crystal  functional  remark  push-out rate per path for descending the step at 25 °C [s⁻¹]  push-out rate per path for descending the step at 100 °C [s⁻¹]  push-out rate per path for descending the step at 250 °C [s⁻¹]  push-out rate per path for descending the step at 400 °C [s⁻¹]
one adsorbed Cu atom at a B-type step (triangular microfacet) of Cu(111) with an alternating Cu–Si step edge  transition-state theory on PBEsol with r2SCAN+rVV10's prefactor  the same calculation in r2SCAN+rVV10 missed its lab check on barriers; the added element's arrangement is assumed; the prefactor is assumed, and may be tenfold off  1.5e+09  6.4e+09  3.4e+10  8.7e+10